First-principles data

Compound, Space group, Case, Theory, Remark, Result
alpha-aluminium oxide, No. 167, "aluminum-site bismuth, charge +1, spin 1/2, about C3 symmetry, nucleus: Bi with 6 O at 2.08 to 2.22 Å, part of the defect and with the most spin", r2SCAN on HSE06 geometries, -, atomic spin population (Voronoi partitioning) 0.238 electrons
zinc-blende gallium monophosphide, "F-43m, No. 216", "substitutional cadmium impurity at the gallium site complexed with a substitutional cadmium impurity at the gallium site (Cd_{Ga}–Cd_{Ga}), charge -1, spin 1/2, about C2v symmetry, nucleus: Ga with 4 P at 2.33 to 2.37 Å, 4.48 Å from the atom with the most spin, mean of 4 alike", PBEsol on HSE06 geometries, -, atomic spin population (Voronoi partitioning) 0.001 electrons
HfZrO4 (hafnium zirconate), "Pc, No. 7", "substitutional zinc impurity at the hafnium site (Zn_{Hf}), polar orthorhombic phase, Hf and Zr in alternate (001) planes, charge -1, spin 1/2, about C1 symmetry, nucleus: Hf with 7 O at 2.03 to 2.27 Å, 4.69 Å from the atom with the most spin", HSE06, this charge is never the stable one, atomic spin population (Voronoi partitioning) 0.001 electrons
hexagonal lanthanum(III) oxide, "P-3m1, No. 164", "substitutional fluorine impurity at the oxygen site complexed with a substitutional hafnium impurity at the lanthanum site (F_{O}–Hf_{La}), charge -1, spin 1/2, on the O site with 6 La at a mean 2.73 Å, about C1 symmetry, nucleus: La with 7 O at 2.32 to 2.73 Å, 3.85 Å from the atom with the most spin", DD-PBE0 on HSE06 geometries, the cell is far too small for this state, atomic spin population (Voronoi partitioning) 0.004 electrons
4H-carborundum, "P6_3mc, No. 186", "substitutional iridium impurity at the silicon site (Ir_{Si}), 4H polytype, charge -2, spin 3/2, on the hexagonal site of Si, about C3v symmetry, nucleus: C with 4 Si at 1.86 to 1.91 Å, 4.77 Å from the atom with the most spin, mean of 6 alike", r2SCAN on HSE06 geometries, -, atomic spin population (Voronoi partitioning) 0.025 electrons
diamond cubic elemental silicon, -, "bismuth–vacancy pair (E center) (Bi_{Si}–Vac_{Si}), charge +1, spin 1, about Cs symmetry, nucleus: Si with 3 Si at 2.34 to 2.35 Å, with the most spin, mean of 2 alike", HSE06, the ground state is unsure, atomic spin population (Voronoi partitioning) 0.458 electrons; atomic s spin population ρs (PAW sphere) 0.030 electrons; PAW-sphere p spin population of the atom 0.153 electrons
monoclinic HfO2, P21/c, "Lu on Hf's site next to Ti on Hf's site, charge +2, spin 3/2, about C1 symmetry, nucleus: Hf with 7 O at 2.03 to 2.29 Å, 2.29 Å from the atom with the most spin", r2SCAN on HSE06 geometries, -, atomic spin population (Voronoi partitioning) -0.021 electrons
monoclinic gallia, -, "substitutional iron impurity at the gallium site complexed with a substitutional sulfur impurity at the oxygen site (Fe_{Ga}–S_{O}), charge +2, spin 5/2, on the O site with 3 Ga at a mean 1.91 Å and the Ga site with 6 O at a mean 2.00 Å, about C1 symmetry, nucleus: Ga with 4 O at 1.84 to 1.86 Å, 3.37 Å from the atom with the most spin", HSE06, -, atomic spin population (Voronoi partitioning) 0.007 electrons; atomic s spin population ρs (PAW sphere) 0.002 electrons; PAW-sphere p spin population of the atom 0.004 electrons; atomic d spin population ρd (PAW sphere) 0.002 electrons
wurtzite AlN, P63mc, "Ge on Al's site next to a vacancy of N, charge -3, spin 1/2, about Cs symmetry, nucleus: Al with 4 N at 1.83 to 2.02 Å, 2.77 Å from the atom with the most spin", PBEsol on HSE06 geometries, -, atomic spin population (Voronoi partitioning) 0.001 electrons
sinoite (disilicon dinitride oxide), -, "substitutional cobalt impurity at the silicon site (Co_{Si}), charge -1, spin 2, about C1 symmetry, nucleus: Si with 1 O at 1.63 Å and 3 N at 1.68 to 1.73 Å, 3.01 Å from the atom with the most spin", HSE06, -, atomic spin population (Voronoi partitioning) 0.010 electrons; atomic s spin population ρs (PAW sphere) -0.001 electrons; PAW-sphere p spin population of the atom 0.001 electrons; atomic d spin population ρd (PAW sphere) 0.005 electrons
β-trisilicon tetranitride, -, "substitutional boron impurity at the silicon site complexed with a substitutional hafnium impurity at the silicon site (B_{Si}–Hf_{Si}), charge 0, spin 1/2, about Cs symmetry, nucleus: Si with 4 N at 1.73 to 1.76 Å, 3.2 Å from the atom with the most spin, mean of 2 alike", PBEsol on HSE06 geometries, -, atomic spin population (Voronoi partitioning) 0.002 electrons
C-type yttrium(III) oxide, -, "substitutional nitrogen impurity at the oxygen site complexed with the hydrogen interstitial (N_{O}–H_{i}), charge -1, spin 1/2, about C1 symmetry, nucleus: Y with 6 O at 2.24 to 2.39 Å, 3.78 Å from the atom with the most spin", PBEsol on HSE06 geometries, this charge is never the stable one, atomic spin population (Voronoi partitioning) 0.128 electrons
diamond-cubic Ge, Fd-3m, "Co on Ge's site, at the measured lattice, charge -1, spin 1, about C3v symmetry, nucleus: Co with 4 Ge at 2.36 to 2.39 Å, part of the defect and with the most spin", HSE06, sensitive to the k-mesh, atomic spin population (Voronoi partitioning) 2.286 electrons; atomic s spin population ρs (PAW sphere) 0.017 electrons; PAW-sphere p spin population of the atom 0.047 electrons; atomic d spin population ρd (PAW sphere) 2.102 electrons
zinc-blende InP, F-43m, "Mg on In's site next to a vacancy of P, charge +1, spin 1/2, about C3v symmetry, nucleus: P with 4 In at 2.55 to 2.56 Å, 6.31 Å from the atom with the most spin, mean of 6 alike", r2SCAN on HSE06 geometries, this charge is never the stable one, atomic spin population (Voronoi partitioning) 0.005 electrons
wurtzite gallium mononitride, -, "substitutional calcium impurity at the gallium site complexed with a substitutional manganese impurity at the gallium site (Ca_{Ga}–Mn_{Ga}), charge -1, spin 2, about Cs symmetry, nucleus: Mn with 4 N at 1.87 to 2.04 Å, part of the defect and with the most spin", HSE06, -, atomic spin population (Voronoi partitioning) 3.798 electrons; atomic s spin population ρs (PAW sphere) 0.025 electrons; PAW-sphere p spin population of the atom 0.054 electrons; atomic d spin population ρd (PAW sphere) 3.631 electrons
tetragonal rutile tin(IV) oxide, -, "substitutional osmium impurity at the tin site (Os_{Sn}), charge +3, spin 1/2, about D2h symmetry, nucleus: Sn with 6 O at 2.05 to 2.12 Å, 5.87 Å from the atom with the most spin, mean of 4 alike", PBEsol on HSE06 geometries, -, atomic spin population (Voronoi partitioning) 0.001 electrons